Computed values

compound & case & theory & remark & result \\
\hline
gaseous TaCl2Br & name: bromodichlorotantalum & G0W0@ωB97X-D3(BJ)//ωB97X-D3(BJ) & not checked against measurements; a ground state's spin is unsure & EB of occupied level 7 (numbered from the HOMO, degenerate levels grouped) 13.0 eV; EB of occupied level 8 (numbered from the HOMO, degenerate levels grouped) 13.6 eV; EB of occupied level 9 (numbered from the HOMO, degenerate levels grouped) 14.5 eV; EB of occupied level 10 (numbered from the HOMO, degenerate levels grouped) 23.7 eV; EB of occupied level 11 (numbered from the HOMO, degenerate levels grouped) 25.2 eV \\
gaseous P(CF3) & name: (trifluoromethyl)phosphorus & G0W0@ωB97X-D3(BJ)//ωB97X-D3(BJ) & not checked against measurements & EB of occupied level 7 (numbered from the HOMO, degenerate levels grouped) 17.0 eV; EB of occupied level 8 (numbered from the HOMO, degenerate levels grouped) 17.9 eV; EB of occupied level 9 (numbered from the HOMO, degenerate levels grouped) 20.3 eV; EB of occupied level 10 (numbered from the HOMO, degenerate levels grouped) 20.9 eV; EB of occupied level 11 (numbered from the HOMO, degenerate levels grouped) 21.7 eV; EB of occupied level 12 (numbered from the HOMO, degenerate levels grouped) 23.9 eV \\
gaseous VF3 & name: vanadium trifluoride & G0W0@ωB97X-D3(BJ)//ωB97X-D3(BJ) & not checked against measurements & EB of occupied level 7 (numbered from the HOMO, degenerate levels grouped) 16.6 eV; EB of occupied level 8 (numbered from the HOMO, degenerate levels grouped) 17.0 eV; EB of occupied level 9 (numbered from the HOMO, degenerate levels grouped) 36.5 eV; EB of occupied level 10 (numbered from the HOMO, degenerate levels grouped) 36.9 eV \\
gaseous Si(OtBu)3 & name: tris(tert-butoxo)silicon & G0W0@ωB97X-D3(BJ)//ωB97X-D3(BJ) & not checked against measurements & EB of occupied level 7 (numbered from the HOMO, degenerate levels grouped) 11.5 eV; EB of occupied level 8 (numbered from the HOMO, degenerate levels grouped) 12.6 eV; EB of occupied level 9 (numbered from the HOMO, degenerate levels grouped) 12.7 eV; EB of occupied level 10 (numbered from the HOMO, degenerate levels grouped) 13.1 eV; EB of occupied level 11 (numbered from the HOMO, degenerate levels grouped) 13.4 eV; EB of occupied level 12 (numbered from the HOMO, degenerate levels grouped) 13.9 eV \\
gaseous SnH2(OH) & name: dihydrido(hydroxo)tin & G0W0@ωB97X-D3(BJ)//ωB97X-D3(BJ) & not checked against measurements & EB of occupied level 7 (numbered from the HOMO, degenerate levels grouped) 14.9 eV; EB of occupied level 8 (numbered from the HOMO, degenerate levels grouped) 15.3 eV; EB of occupied level 9 (numbered from the HOMO, degenerate levels grouped) 17.1 eV; EB of occupied level 10 (numbered from the HOMO, degenerate levels grouped) 17.5 eV; EB of occupied level 11 (numbered from the HOMO, degenerate levels grouped) 30.0 eV \\
gaseous Mo(NH2)3 & name: triamidomolybdenum & G0W0@ωB97X-D3(BJ)//ωB97X-D3(BJ) & not checked against measurements & EB of occupied level 7 (numbered from the HOMO, degenerate levels grouped) 13.4 eV; EB of occupied level 8 (numbered from the HOMO, degenerate levels grouped) 15.8 eV; EB of occupied level 9 (numbered from the HOMO, degenerate levels grouped) 25.4 eV \\
gaseous C4F10 & name: decafluorobutane & G0W0@ωB97X-D3(BJ)//ωB97X-D3(BJ) & - & EB of occupied level 7 (numbered from the HOMO, degenerate levels grouped) 17.6 eV; EB of occupied level 8 (numbered from the HOMO, degenerate levels grouped) 17.9 eV; EB of occupied level 9 (numbered from the HOMO, degenerate levels grouped) 18.3 eV; EB of occupied level 10 (numbered from the HOMO, degenerate levels grouped) 20.0 eV \\
gaseous TaCl3(OiPr)2 & name: trichlorodiisopropoxotantalum & G0W0@ωB97X-D3(BJ)//ωB97X-D3(BJ) & not checked against measurements & EB of occupied level 7 (numbered from the HOMO, degenerate levels grouped) 12.1 eV; EB of occupied level 8 (numbered from the HOMO, degenerate levels grouped) 12.2 eV; EB of occupied level 9 (numbered from the HOMO, degenerate levels grouped) 12.5 eV; EB of occupied level 10 (numbered from the HOMO, degenerate levels grouped) 12.7 eV; EB of occupied level 11 (numbered from the HOMO, degenerate levels grouped) 13.2 eV; EB of occupied level 12 (numbered from the HOMO, degenerate levels grouped) 13.4 eV \\
gaseous YH(NEtMe)2 & name: bis(ethylmethylamido)hydridoyttrium & G0W0@ωB97X-D3(BJ)//ωB97X-D3(BJ) & not checked against measurements & EB of occupied level 7 (numbered from the HOMO, degenerate levels grouped) 12.6 eV; EB of occupied level 8 (numbered from the HOMO, degenerate levels grouped) 12.9 eV; EB of occupied level 9 (numbered from the HOMO, degenerate levels grouped) 13.3 eV; EB of occupied level 10 (numbered from the HOMO, degenerate levels grouped) 13.8 eV; EB of occupied level 11 (numbered from the HOMO, degenerate levels grouped) 14.4 eV; EB of occupied level 12 (numbered from the HOMO, degenerate levels grouped) 14.5 eV \\
gaseous GeCl(OH)2 & name: chlorodihydroxogermanium & G0W0@ωB97X-D3(BJ)//ωB97X-D3(BJ) & not checked against measurements & EB of occupied level 7 (numbered from the HOMO, degenerate levels grouped) 13.2 eV; EB of occupied level 8 (numbered from the HOMO, degenerate levels grouped) 13.7 eV; EB of occupied level 9 (numbered from the HOMO, degenerate levels grouped) 13.9 eV; EB of occupied level 10 (numbered from the HOMO, degenerate levels grouped) 14.1 eV; EB of occupied level 11 (numbered from the HOMO, degenerate levels grouped) 15.7 eV; EB of occupied level 12 (numbered from the HOMO, degenerate levels grouped) 16.2 eV \\
gaseous Rh(Me-amd) & name: (N,N'-dimethylacetamidinato)rhodium & G0W0@ωB97X-D3(BJ)//ωB97X-D3(BJ) & not checked against measurements; a ground state's spin is unsure & EB of occupied level 7 (numbered from the HOMO, degenerate levels grouped) 10.3 eV; EB of occupied level 8 (numbered from the HOMO, degenerate levels grouped) 11.3 eV; EB of occupied level 9 (numbered from the HOMO, degenerate levels grouped) 11.6 eV; EB of occupied level 10 (numbered from the HOMO, degenerate levels grouped) 13.4 eV; EB of occupied level 11 (numbered from the HOMO, degenerate levels grouped) 13.9 eV; EB of occupied level 12 (numbered from the HOMO, degenerate levels grouped) 14.3 eV \\
gaseous SnEt3 & name: triethyltin & G0W0@ωB97X-D3(BJ)//ωB97X-D3(BJ) & not checked against measurements & EB of occupied level 7 (numbered from the HOMO, degenerate levels grouped) 12.8 eV; EB of occupied level 8 (numbered from the HOMO, degenerate levels grouped) 13.3 eV; EB of occupied level 9 (numbered from the HOMO, degenerate levels grouped) 14.3 eV; EB of occupied level 10 (numbered from the HOMO, degenerate levels grouped) 14.9 eV; EB of occupied level 11 (numbered from the HOMO, degenerate levels grouped) 15.3 eV; EB of occupied level 12 (numbered from the HOMO, degenerate levels grouped) 15.4 eV \\
gaseous ZrCl2(NMe2)2 & name: dichlorobis(dimethylamido)zirconium & G0W0@ωB97X-D3(BJ)//ωB97X-D3(BJ) & not checked against measurements & EB of occupied level 7 (numbered from the HOMO, degenerate levels grouped) 11.9 eV; EB of occupied level 8 (numbered from the HOMO, degenerate levels grouped) 12.1 eV; EB of occupied level 9 (numbered from the HOMO, degenerate levels grouped) 12.4 eV; EB of occupied level 10 (numbered from the HOMO, degenerate levels grouped) 13.6 eV; EB of occupied level 11 (numbered from the HOMO, degenerate levels grouped) 14.3 eV; EB of occupied level 12 (numbered from the HOMO, degenerate levels grouped) 15.5 eV \\
gaseous RuO2(OH)2 & name: dihydroxodioxoruthenium & G0W0@ωB97X-D3(BJ)//ωB97X-D3(BJ) & not checked against measurements & EB of occupied level 7 (numbered from the HOMO, degenerate levels grouped) 15.3 eV; EB of occupied level 8 (numbered from the HOMO, degenerate levels grouped) 15.9 eV; EB of occupied level 9 (numbered from the HOMO, degenerate levels grouped) 16.0 eV; EB of occupied level 10 (numbered from the HOMO, degenerate levels grouped) 16.4 eV; EB of occupied level 11 (numbered from the HOMO, degenerate levels grouped) 17.2 eV; EB of occupied level 12 (numbered from the HOMO, degenerate levels grouped) 18.3 eV \\
gaseous Ru(allyl)Cl(CO) & name: (allyl)(carbonyl)chlororuthenium & G0W0@ωB97X-D3(BJ)//ωB97X-D3(BJ) & not checked against measurements & EB of occupied level 7 (numbered from the HOMO, degenerate levels grouped) 11.8 eV; EB of occupied level 8 (numbered from the HOMO, degenerate levels grouped) 12.7 eV; EB of occupied level 9 (numbered from the HOMO, degenerate levels grouped) 14.3 eV; EB of occupied level 10 (numbered from the HOMO, degenerate levels grouped) 14.7 eV; EB of occupied level 11 (numbered from the HOMO, degenerate levels grouped) 15.6 eV; EB of occupied level 12 (numbered from the HOMO, degenerate levels grouped) 15.7 eV \\
gaseous InMe(SMe) & name: (methanethiolato)(methyl)indium & G0W0@ωB97X-D3(BJ)//ωB97X-D3(BJ) & not checked against measurements & EB of occupied level 7 (numbered from the HOMO, degenerate levels grouped) 12.8 eV; EB of occupied level 8 (numbered from the HOMO, degenerate levels grouped) 13.1 eV; EB of occupied level 9 (numbered from the HOMO, degenerate levels grouped) 14.1 eV; EB of occupied level 10 (numbered from the HOMO, degenerate levels grouped) 14.8 eV; EB of occupied level 11 (numbered from the HOMO, degenerate levels grouped) 19.5 eV; EB of occupied level 12 (numbered from the HOMO, degenerate levels grouped) 21.8 eV \\
gaseous TiCpCl3 & name: trichloro(cyclopentadienyl)titanium & G0W0@ωB97X-D3(BJ)//ωB97X-D3(BJ) & not checked against measurements & EB of occupied level 7 (numbered from the HOMO, degenerate levels grouped) 14.3 eV; EB of occupied level 8 (numbered from the HOMO, degenerate levels grouped) 14.6 eV; EB of occupied level 9 (numbered from the HOMO, degenerate levels grouped) 14.9 eV; EB of occupied level 10 (numbered from the HOMO, degenerate levels grouped) 18.6 eV; EB of occupied level 11 (numbered from the HOMO, degenerate levels grouped) 19.1 eV; EB of occupied level 12 (numbered from the HOMO, degenerate levels grouped) 23.7 eV \\
gaseous Me2C=CH2 & name: isobutene & G0W0@ωB97X-D3(BJ)//ωB97X-D3(BJ) & - & EB of occupied level 7 (numbered from the HOMO, degenerate levels grouped) 15.6 eV; EB of occupied level 8 (numbered from the HOMO, degenerate levels grouped) 17.8 eV \\
gaseous Ti(SiMe3)Cl3 & name: trichloro(trimethylsilyl)titanium & G0W0@ωB97X-D3(BJ)//ωB97X-D3(BJ) & not checked against measurements & EB of occupied level 7 (numbered from the HOMO, degenerate levels grouped) 13.6 eV; EB of occupied level 8 (numbered from the HOMO, degenerate levels grouped) 13.7 eV; EB of occupied level 9 (numbered from the HOMO, degenerate levels grouped) 14.2 eV; EB of occupied level 10 (numbered from the HOMO, degenerate levels grouped) 14.7 eV; EB of occupied level 11 (numbered from the HOMO, degenerate levels grouped) 15.9 eV; EB of occupied level 12 (numbered from the HOMO, degenerate levels grouped) 22.3 eV \\
gaseous SeOCl2 & name: dichlorooxoselenium & G0W0@ωB97X-D3(BJ)//ωB97X-D3(BJ) & - & EB of occupied level 7 (numbered from the HOMO, degenerate levels grouped) 15.1 eV; EB of occupied level 8 (numbered from the HOMO, degenerate levels grouped) 15.7 eV; EB of occupied level 9 (numbered from the HOMO, degenerate levels grouped) 16.0 eV \\
gaseous Si(SiMe3)F2 & name: difluoro(trimethylsilyl)silicon & G0W0@ωB97X-D3(BJ)//ωB97X-D3(BJ) & not checked against measurements & EB of occupied level 7 (numbered from the HOMO, degenerate levels grouped) 14.3 eV; EB of occupied level 8 (numbered from the HOMO, degenerate levels grouped) 14.8 eV; EB of occupied level 9 (numbered from the HOMO, degenerate levels grouped) 14.8 eV; EB of occupied level 10 (numbered from the HOMO, degenerate levels grouped) 14.8 eV; EB of occupied level 11 (numbered from the HOMO, degenerate levels grouped) 14.9 eV; EB of occupied level 12 (numbered from the HOMO, degenerate levels grouped) 15.0 eV \\
gaseous Co(tBu-dad) & name: (1,4-di-tert-butyl-1,4-diazabutadiene)cobalt & G0W0@ωB97X-D3(BJ)//ωB97X-D3(BJ) & not checked against measurements; a ground state's spin is unsure & EB of occupied level 7 (numbered from the HOMO, degenerate levels grouped) 8.4 eV; EB of occupied level 8 (numbered from the HOMO, degenerate levels grouped) 8.5 eV; EB of occupied level 9 (numbered from the HOMO, degenerate levels grouped) 9.7 eV; EB of occupied level 10 (numbered from the HOMO, degenerate levels grouped) 9.8 eV; EB of occupied level 11 (numbered from the HOMO, degenerate levels grouped) 10.3 eV; EB of occupied level 12 (numbered from the HOMO, degenerate levels grouped) 10.6 eV \\
gaseous CrI2 & name: chromium diiodide & G0W0@ωB97X-D3(BJ)//ωB97X-D3(BJ) & not checked against measurements & EB of occupied level 7 (numbered from the HOMO, degenerate levels grouped) 10.6 eV; EB of occupied level 8 (numbered from the HOMO, degenerate levels grouped) 10.7 eV; EB of occupied level 9 (numbered from the HOMO, degenerate levels grouped) 11.4 eV; EB of occupied level 10 (numbered from the HOMO, degenerate levels grouped) 11.4 eV; EB of occupied level 11 (numbered from the HOMO, degenerate levels grouped) 11.6 eV; EB of occupied level 12 (numbered from the HOMO, degenerate levels grouped) 11.7 eV \\
gaseous Hf(NEtMe)2 & name: bis(ethylmethylamido)hafnium & G0W0@ωB97X-D3(BJ)//ωB97X-D3(BJ) & not checked against measurements & EB of occupied level 7 (numbered from the HOMO, degenerate levels grouped) 12.6 eV; EB of occupied level 8 (numbered from the HOMO, degenerate levels grouped) 13.0 eV; EB of occupied level 9 (numbered from the HOMO, degenerate levels grouped) 13.9 eV; EB of occupied level 10 (numbered from the HOMO, degenerate levels grouped) 13.9 eV; EB of occupied level 11 (numbered from the HOMO, degenerate levels grouped) 14.8 eV; EB of occupied level 12 (numbered from the HOMO, degenerate levels grouped) 15.6 eV \\
gaseous Si(OEt)2 & name: diethoxosilicon & G0W0@ωB97X-D3(BJ)//ωB97X-D3(BJ) & - & EB of occupied level 7 (numbered from the HOMO, degenerate levels grouped) 14.1 eV; EB of occupied level 8 (numbered from the HOMO, degenerate levels grouped) 14.5 eV; EB of occupied level 9 (numbered from the HOMO, degenerate levels grouped) 14.9 eV; EB of occupied level 10 (numbered from the HOMO, degenerate levels grouped) 16.0 eV; EB of occupied level 11 (numbered from the HOMO, degenerate levels grouped) 16.3 eV; EB of occupied level 12 (numbered from the HOMO, degenerate levels grouped) 16.7 eV \\
gaseous AsH(CF3) & name: hydrido(trifluoromethyl)arsenic & G0W0@ωB97X-D3(BJ)//ωB97X-D3(BJ) & not checked against measurements & EB of occupied level 7 (numbered from the HOMO, degenerate levels grouped) 16.9 eV; EB of occupied level 8 (numbered from the HOMO, degenerate levels grouped) 18.1 eV; EB of occupied level 9 (numbered from the HOMO, degenerate levels grouped) 20.1 eV; EB of occupied level 10 (numbered from the HOMO, degenerate levels grouped) 21.1 eV; EB of occupied level 11 (numbered from the HOMO, degenerate levels grouped) 21.6 eV; EB of occupied level 12 (numbered from the HOMO, degenerate levels grouped) 23.6 eV \\
gaseous GeClI2 & name: chlorodiiodogermyl radical & G0W0@ωB97X-D3(BJ)//ωB97X-D3(BJ) & not checked against measurements & EB of occupied level 7 (numbered from the HOMO, degenerate levels grouped) 11.6 eV; EB of occupied level 8 (numbered from the HOMO, degenerate levels grouped) 12.3 eV; EB of occupied level 9 (numbered from the HOMO, degenerate levels grouped) 12.7 eV; EB of occupied level 10 (numbered from the HOMO, degenerate levels grouped) 13.0 eV; EB of occupied level 11 (numbered from the HOMO, degenerate levels grouped) 13.0 eV; EB of occupied level 12 (numbered from the HOMO, degenerate levels grouped) 13.4 eV \\
gaseous GaMe(NiPr2) & name: (diisopropylamido)(methyl)gallium & G0W0@ωB97X-D3(BJ)//ωB97X-D3(BJ) & not checked against measurements & EB of occupied level 7 (numbered from the HOMO, degenerate levels grouped) 12.6 eV; EB of occupied level 8 (numbered from the HOMO, degenerate levels grouped) 13.5 eV; EB of occupied level 9 (numbered from the HOMO, degenerate levels grouped) 13.9 eV; EB of occupied level 10 (numbered from the HOMO, degenerate levels grouped) 14.1 eV; EB of occupied level 11 (numbered from the HOMO, degenerate levels grouped) 14.6 eV; EB of occupied level 12 (numbered from the HOMO, degenerate levels grouped) 14.8 eV \\
gaseous ZrF4(C2H4) & name: (ethylene)tetrafluorozirconium & G0W0@ωB97X-D3(BJ)//ωB97X-D3(BJ) & not checked against measurements & EB of occupied level 7 (numbered from the HOMO, degenerate levels grouped) 16.1 eV; EB of occupied level 8 (numbered from the HOMO, degenerate levels grouped) 17.5 eV; EB of occupied level 9 (numbered from the HOMO, degenerate levels grouped) 20.7 eV; EB of occupied level 10 (numbered from the HOMO, degenerate levels grouped) 25.8 eV; EB of occupied level 11 (numbered from the HOMO, degenerate levels grouped) 35.1 eV; EB of occupied level 12 (numbered from the HOMO, degenerate levels grouped) 36.2 eV \\
gaseous YHEt2 & name: diethylhydridoyttrium & G0W0@ωB97X-D3(BJ)//ωB97X-D3(BJ) & not checked against measurements & EB of occupied level 7 (numbered from the HOMO, degenerate levels grouped) 15.3 eV; EB of occupied level 8 (numbered from the HOMO, degenerate levels grouped) 15.6 eV; EB of occupied level 9 (numbered from the HOMO, degenerate levels grouped) 19.7 eV; EB of occupied level 10 (numbered from the HOMO, degenerate levels grouped) 24.0 eV; EB of occupied level 11 (numbered from the HOMO, degenerate levels grouped) 31.7 eV \\
gaseous SiF3(O2CH) & name: trifluoro(formato)silane & G0W0@ωB97X-D3(BJ)//ωB97X-D3(BJ) & - & EB of occupied level 7 (numbered from the HOMO, degenerate levels grouped) 17.3 eV; EB of occupied level 8 (numbered from the HOMO, degenerate levels grouped) 17.9 eV; EB of occupied level 9 (numbered from the HOMO, degenerate levels grouped) 18.8 eV; EB of occupied level 10 (numbered from the HOMO, degenerate levels grouped) 19.3 eV \\
gaseous V(NH2)2 & name: diamidovanadium & G0W0@ωB97X-D3(BJ)//ωB97X-D3(BJ) & not checked against measurements & EB of occupied level 7 (numbered from the HOMO, degenerate levels grouped) 13.3 eV; EB of occupied level 8 (numbered from the HOMO, degenerate levels grouped) 15.6 eV; EB of occupied level 9 (numbered from the HOMO, degenerate levels grouped) 25.3 eV \\